ordered In0.5Al0.5N [Pna21], T = 600 K by r2SCAN meta-GGA → cubic force at classical thermal amplitudes (% of harmonic) 20, four-phonon percentage of the total scattering rate of heat-carrying phonons 6, percentage of lattice thermal conductivity from wave-like tunnelling 1